Calculated properties

Q: What does ωB97M-V/SMD//B3LYP-D4 give for Si–O bond cleavage in Si(OSiH3)(OH)F-OSiH3 (SiO2 cluster model) by two HF molecules in aqueous solution (3 further explicit waters, etchant at 1 mol/L, its parts already together, associative path) (remark: this method missed its lab check)?
A: The maximum Gibbs energy rise from the reactants or any minimum to a later transition state at 25 °C is 47.6 kJ mol⁻¹ and the common logarithm of the transition-state theory (TST) rate per bond per second with 1 molar pre-associated etchant at 25 °C is 4.5.

Q: What does ωB97M-V/SMD//B3LYP-D4 give for the aqueous Si–Ge oxidation reaction between H2O2 and the SiF3–Ge(GeH3)3 molecular cluster model of SiGe (3 further explicit waters, etchant at 1 mol/L, multistep oxidation) (remark: this method missed its lab check; ωB97M-V's barriers for Ge and SiGe are far above those from measured etch rates)?
A: The maximum Gibbs energy rise from the reactants or any minimum to a later transition state at 25 °C is 67.8 kJ mol⁻¹, the log10 of the reaction rate per bond in 1/s from the Eyring equation at 25 °C with 1 M etchant is 0.9 and the log10 k_Eyring (second order, per bond, k in L mol⁻¹ s⁻¹, dilute limit, 25 °C) is 0.9.

Task: estimate the PBE0-D3(BJ)/SMD//B3LYP-D4 result for the wet-etch step hydrolysing the Si-H bond of Si(GeH3)3-H (SiGe cluster model) with water and assisting H3PO4 (3 further explicit waters, etchant at 1 mol/L, direct path with no adduct) (remark: this method missed its lab check).
Answer: maximum Gibbs energy rise from the reactants or any minimum to a later transition state at 25 °C 140.0 kJ mol⁻¹ and log10 of the reaction rate per bond in 1/s from the Eyring equation at 25 °C with 1 M etchant -11.7

Task: estimate the ωB97M-V/SMD//B3LYP-D4 result for Si-N bond breaking in silicon nitride (modeled by the cluster Si(NH2)2(OH)-NH2) by an aqueous etchant of HF plus H3PO4 (3 further explicit waters, etchant at 1 mol/L, its parts already together, associative path) (remark: this method missed its lab check; ωB97M-V's Si-N barriers are far below those from measured etch rates).
Answer: Gibbs free energy barrier at 25 °C (largest rise from the reactants or any preceding minimum, including off-path minima) 43.0 kJ mol⁻¹ and common logarithm of the transition-state theory (TST) rate per bond per second with 1 molar pre-associated etchant at 25 °C 5.3

Task: estimate the ωB97M-V/SMD//B3LYP-D4 result for the aqueous cleavage of the Ti-O bond of Ti(OH)3-OTi(OH)3 (a cluster model of TiO2) by F⁻ (1 further explicit water, etchant at 1 mol/L, a path on which the metal first binds the new group) (remark: this method missed its lab check; the metal has fewer neighbors than in many solids, so may react far more easily than its film; the metal may hold too few waters; with so few waters the barrier may be far off; ωB97M-V's barriers on metals are below measured ones; forms with a further bridge, which can be much lower, were left out).
Answer: maximum Gibbs energy rise from the reactants or any minimum to a later transition state at 25 °C 41.8 kJ mol⁻¹ and log10 of the reaction rate per bond in 1/s from the Eyring equation at 25 °C with 1 M etchant 5.5

Task: estimate the ωB97M-V/SMD//B3LYP-D4 result for the aqueous cleavage of the In-N bond of InF2(H2O)-NHIn(OH)2(H2O) (a cluster model of InN) by H2O2 (keeping its O-O bond) (3 further explicit waters, etchant at 1 mol/L, a path on which the metal first binds the new group) (remark: this method missed its lab check; the metal has fewer neighbors than in many solids, so may react far more easily than its film; the metal may hold too few waters; ωB97M-V's barriers on metals are below measured ones; forms with a further bridge, which can be much lower, were left out).
Answer: maximum Gibbs energy rise from the reactants or any minimum to a later transition state at 25 °C 71.2 kJ mol⁻¹ and log10 of the reaction rate per bond in 1/s from the Eyring equation at 25 °C with 1 M etchant 0.3

Task: estimate the r2SCAN-D4/SMD//B3LYP-D4 result for H3PO4 attack on a Si(OSiH3)F2-OSiH3 cluster representing SiO2 with Si–O bond rupture in aqueous medium (2 further explicit waters, etchant at 1 mol/L, an alternative to the lowest path found, associative path) (remark: this method missed its lab check).
Answer: maximum Gibbs energy rise from the reactants or any minimum to a later transition state at 25 °C 55.1 kJ mol⁻¹

Q: What does PBE0-D3(BJ)/SMD//B3LYP-D4 give for the aqueous cleavage of the Si-N bond of Si(NHSiH3)2F-NHSiH3 (a cluster model of silicon nitride) by water (helped by H2SO4) (3 further explicit waters, etchant at 1 mol/L, its parts already together, an alternative to the lowest path found, associative path) (remark: this method missed its lab check; rough, as a constrained structure stands in for a saddle; ωB97M-V's Si-N barriers are far below those from measured etch rates)?
A: The maximum Gibbs energy rise from the reactants or any minimum to a later transition state at 25 °C is 38.3 kJ mol⁻¹.

Task: estimate the ωB97M-V/C-PCM//B3LYP-D4 result for the Ge-Ge bond scission of the Ge model cluster Ge(OH)3-GeH3 by H3O⁺-mediated acid hydrolysis in water (3 further explicit waters, etchant at 1 mol/L, associative path) (remark: this method missed its lab check; probably too high, as the hydronium must stay beside the bond; ωB97M-V's barriers for Ge and SiGe are far above those from measured etch rates).
Answer: maximum Gibbs energy rise from the reactants or any minimum to a later transition state at 25 °C 235.2 kJ mol⁻¹ and log10 of the reaction rate per bond in 1/s from the Eyring equation at 25 °C with 1 M etchant -28.4

Q: What does ωB97M-V/SMD//B3LYP-D4 give for the aqueous cleavage of the Si-N bond of Si(NH2)F2-N(SiH3)2 (a cluster model of silicon nitride) by HO2⁻ (keeping its O-O bond) (3 further explicit waters, etchant at 1 mol/L, associative path) (remark: this method missed its lab check; probably overstates the barrier, as another protonated group would leave first; ωB97M-V's Si-N barriers are far below those from measured etch rates)?
A: The maximum Gibbs energy rise from the reactants or any minimum to a later transition state at 25 °C is 52.4 kJ mol⁻¹ and the log10 of the reaction rate per bond in 1/s from the Eyring equation at 25 °C with 1 M etchant is 3.6.

Task: estimate the PBE0-D3(BJ)/SMD//B3LYP-D4 result for H3PO4 attack on a Si(OH)3-OSi(OH)3 cluster representing SiO2 with Si–O bond rupture in aqueous medium (2 further explicit waters, etchant at 1 mol/L, an alternative to the lowest path found, associative path) (remark: this method missed its lab check).
Answer: maximum Gibbs energy rise from the reactants or any minimum to a later transition state at 25 °C 71.2 kJ mol⁻¹

Q: What does DLPNO-CCSD(T)/CBS//B3LYP-D4 plus ωB97M-V/SMD solvation give for the breaking of the Si-N bond by HF2⁻(aq) in SiN_x modeled as the cluster SiF3-N(SiH3)2 (1 further explicit water, etchant at 1 mol/L, associative path) (remark: this method missed its lab check; with so few waters the barrier may be far off; ωB97M-V's Si-N barriers are far below those from measured etch rates)?
A: The maximum Gibbs energy rise from the reactants or any minimum to a later transition state at 25 °C is 49.4 kJ mol⁻¹ and the log10 of the reaction rate per bond in 1/s from the Eyring equation at 25 °C with 1 M etchant is 4.1.

Task: estimate the r2SCAN-D4/SMD//B3LYP-D4 result for acid hydrolysis of the Si–N bond in the silicon nitride cluster model SiF3-NHSi(OH)3 by H3O⁺ in aqueous solution (3 further explicit waters, etchant at 1 mol/L, an alternative to the lowest path found, associative path) (remark: this method missed its lab check; ωB97M-V's Si-N barriers are far below those from measured etch rates).
Answer: maximum Gibbs energy rise from the reactants or any minimum to a later transition state at 25 °C 49.9 kJ mol⁻¹

Q: What does r2SCAN-D4/SMD//B3LYP-D4 give for Si cluster model Si(SiH3)3-H undergoing Si-H oxidation by peroxyacetic acid in water (3 further explicit waters, etchant at 1 mol/L, one-step oxidation) (remark: this method missed its lab check; another saddle is lower in this method)?
A: The maximum Gibbs energy rise from the reactants or any minimum to a later transition state at 25 °C is 95.1 kJ mol⁻¹ and the log10 of the reaction rate per bond in 1/s from the Eyring equation at 25 °C with 1 M etchant is -3.9.

Task: estimate the LC-ωPBE-D3(BJ)/SMD//B3LYP-D4 result for the aqueous cleavage of the Ge-O bond of Ge(GeH3)2(OH)-OGeH3 (a cluster model of germanium's native oxide) by HF with H3O⁺ (3 further explicit waters, etchant at 1 mol/L, its parts already together, an alternative to the lowest path found, associative path) (remark: this method missed its lab check).
Answer: maximum Gibbs energy rise from the reactants or any minimum to a later transition state at 25 °C 20.9 kJ mol⁻¹

Q: What does PBE0-D3(BJ)/SMD//B3LYP-D4 give for the aqueous cleavage of the Si-N bond of Si(NH2)2(OH)-N(SiH3)2 (a cluster model of silicon nitride) by HF with HCl (3 further explicit waters, etchant at 1 mol/L, its parts already together, an alternative to the lowest path found, associative path) (remark: this method missed its lab check; ωB97M-V's Si-N barriers are far below those from measured etch rates)?
A: The maximum Gibbs energy rise from the reactants or any minimum to a later transition state at 25 °C is 53.5 kJ mol⁻¹.

Task: estimate the ωB97M-V/SMD//B3LYP-D4 result for Si–N bond cleavage in Si(CH3)(OH)2-NHSiH3 (SiCN cluster model) by HF with HCl in aqueous solution (3 further explicit waters, etchant at 1 mol/L, its parts already together, associative path) (remark: this method missed its lab check; ωB97M-V's Si-N barriers are far below those from measured etch rates).
Answer: maximum Gibbs energy rise from the reactants or any minimum to a later transition state at 25 °C 23.2 kJ mol⁻¹ and common logarithm of the transition-state theory (TST) rate per bond per second with 1 molar pre-associated etchant at 25 °C 8.7

Task: estimate the LC-ωPBE-D3(BJ)/SMD//B3LYP-D4 result for F⁻-induced Si–N bond scission in Si(NH2)3-NH2 (a cluster representing silicon nitride) in water (1 further explicit water, etchant at 1 mol/L, associative path) (remark: this method missed its lab check; with so few waters the barrier may be far off; ωB97M-V's Si-N barriers are far below those from measured etch rates).
Answer: maximum Gibbs energy rise from the reactants or any minimum to a later transition state at 25 °C 69.7 kJ mol⁻¹ and log10 of the reaction rate per bond in 1/s from the Eyring equation at 25 °C with 1 M etchant 0.6

Q: What does r2SCAN-D4/SMD//B3LYP-D4 give for the acid hydrolysis of the Si–Si bond in the silicon cluster model Si(SiH3)2F-SiH3 by H3O⁺ in aqueous solution (3 further explicit waters, etchant at 1 mol/L, an alternative to the lowest path found, direct path with no adduct) (remark: this method missed its lab check; probably too high, as the hydronium must stay beside the bond)?
A: The maximum Gibbs energy rise from the reactants or any minimum to a later transition state at 25 °C is 162.3 kJ mol⁻¹.

Q: What does PBE0-D3(BJ)/SMD//B3LYP-D4 give for the reaction of the OH⁻ anion with WO2(OH)–OWO2OH (model compound for WO3) that cleaves the W–O linkage in water (4 further explicit waters, etchant at 1 mol/L, hydrolysis) (remark: this method missed its lab check; the metal has fewer neighbors than in many solids, so may react far more easily than its film; the metal may hold too few waters; ωB97M-V's barriers on metals are below measured ones; forms with a further bridge, which can be much lower, were left out)?
A: The maximum Gibbs energy rise from the reactants or any minimum to a later transition state at 25 °C is 48.5 kJ mol⁻¹ and the log10 of the reaction rate per bond in 1/s from the Eyring equation at 25 °C with 1 M etchant is 4.3.

Q: What does ωB97M-V/C-PCM//B3LYP-D4 give for aqueous-phase Si–N bond breaking by H3PO4 in silicon nitride modeled by the Si(NH2)3-NH2 cluster (2 further explicit waters, etchant at 1 mol/L, associative path) (remark: this method missed its lab check; ωB97M-V's Si-N barriers are far below those from measured etch rates)?
A: The maximum Gibbs energy rise from the reactants or any minimum to a later transition state at 25 °C is 42.9 kJ mol⁻¹ and the log10 of the reaction rate per bond in 1/s from the Eyring equation at 25 °C with 1 M etchant is 5.3.

Q: What does ωB97M-V/SMD//B3LYP-D4 give for OH⁻-mediated scission of the B–N bond in B(NH2)2–NHB(NH2)2 in water (boron nitride cluster model) (3 further explicit waters, etchant at 1 mol/L, associative path) (remark: this method missed its lab check)?
A: The maximum Gibbs energy rise from the reactants or any minimum to a later transition state at 25 °C is 97.1 kJ mol⁻¹, the log10 of the reaction rate per bond in 1/s from the Eyring equation at 25 °C with 1 M etchant is -4.2 and the log10 k_Eyring (second order, per bond, k in L mol⁻¹ s⁻¹, dilute limit, 25 °C) is -4.2.

Q: What does r2SCAN-D4/SMD//B3LYP-D4 give for Ge-Sn bond oxidation in GeSn (modeled as a GeH2(OH)-SnH3 cluster) by peracetic acid (PAA) in aqueous solution (3 further explicit waters, etchant at 1 mol/L, one-step oxidation) (remark: this method missed its lab check; another saddle is lower in this method)?
A: The maximum Gibbs energy rise from the reactants or any minimum to a later transition state at 25 °C is 87.7 kJ mol⁻¹ and the log10 of the reaction rate per bond in 1/s from the Eyring equation at 25 °C with 1 M etchant is -2.6.

Q: What does PBE0-D3(BJ)/SMD//B3LYP-D4 give for the aqueous-phase H2O2/HCl oxidation of the Si–Si bond in a Si(SiH3)2F-SiH3 cluster representing silicon (3 further explicit waters, etchant at 1 mol/L, its parts already together, one-step oxidation) (remark: this method missed its lab check)?
A: The maximum Gibbs energy rise from the reactants or any minimum to a later transition state at 25 °C is 98.7 kJ mol⁻¹ and the common logarithm of the transition-state theory (TST) rate per bond per second with 1 molar pre-associated etchant at 25 °C is -4.5.